{"compound": "one Li atom on free-standing monolayer 1H-WSe2 with two Se vacancies, one in each face and as close as they can be", "method": "r2SCAN+rVV10", "remark": "this method missed its lab check; the path crosses beside the opening", "energy of the transition state for crossing the sheet, with the free atom as zero [eV]": 1.30, "transition-state energy for passing through the sheet, relative to bulk Li [eV]": 2.92, "energy relative to an adatom on the pristine sheet at the transition state for passing through [eV]": 2.50}
{"compound": "reaction Ti(CH3)Cl3(g) + 2 SiH3CH3(g) → TiSi2(s) + 3 CH4(g) + 3 HCl(g)", "method": "r2SCAN+rVV10//rev-vdW-DF2", "remark": "this method missed its lab check, putting depositions too far uphill", "ZPE-uncorrected reaction energy (electronic energies only) [eV]": 0.60, "reaction free energy ΔG(T = 200 °C, p_i = 1 bar for each gas) [eV]": -0.68, "reaction free energy ΔG(T = 300 °C, p_i = 1 bar for each gas) [eV]": -0.98, "reaction free energy ΔG(T = 400 °C, p_i = 1 bar for each gas) [eV]": -1.27}
{"compound": "the gas-phase dissociative ionization e⁻ + Sn(iPr)(NMe2) → Sn(iPr)⁺ + NMe2 + 2 e⁻", "method": "r2SCAN-D4//ωB97X-D3(BJ)", "remark": "not checked against measurements", "thermodynamic threshold energy at 0 K [eV]": 9.20}
{"compound": "Al monovacancy on the mixed Al–Cu termination of C2/m CuAl(100)", "system": "ideal cut, lowest-energy termination, cell with β = 125°", "method": "PBEsol + transition-state theory with r2SCAN vibrations", "remark": "the same calculation in r2SCAN missed its lab check on pure metals' adatoms; its lowest form is Al vacancy plus Cu vacancy plus Cu adatom; this ideal face wouldn't be stable in equilibrium", "base-10 logarithm of the defect diffusion coefficient (cm²/s) parallel to [0-10] at 300 °C": -9.9, "log10 of the surface mass-transport diffusivity δD (cm³/s) at 100 °C along [0-10], stoichiometric crystal": -31.2, "log10 of the surface mass-transport diffusivity δD (cm³/s) at 300 °C along [0-10], stoichiometric crystal": -23.6, "log10 of the surface mass-transport diffusivity δD (cm³/s) at 400 °C along [0-10], stoichiometric crystal": -21.5}
{"compound": "RhF6(a) + SiH3(a) → RhF5(a) + SiH3F(a) step at the silicon-terminated (011) plane of the MnP-type phase of RhSi (indexed with b < a < c)", "method": "optB88-vdW//rev-vdW-DF2", "remark": "this method puts whole depositions too far uphill", "ΔE of reaction with adsorbates at infinite separation [eV]": -1.77}
{"compound": "gas-phase DI channel e⁻ + WOBr → 2e⁻ + WBr⁺ + O", "method": "B2GP-PLYP-D3(BJ)//ωB97X-D3(BJ)", "remark": "not checked against measurements", "thermodynamic threshold energy at 0 K [eV]": 15.47}
{"compound": "Ir(C2H4)(CO)3 adsorbed on Al/Ir-terminated IrAl(110)", "method": "r2SCAN+rVV10//rev-vdW-DF2", "remark": "the same calculation in rev-vdW-DF2 missed its lab check", "reaction energy to form it from solid iridium and gaseous CH4, H2O and H2 [eV]": 5.79}
{"compound": "Al2O3", "space_group": "R-3c", "system": "corundum-type structure, in shear on (01-12) along [01-1-1], other stresses relaxed", "method": "r²SCAN", "linear-elastic shear modulus [GPa]": 193}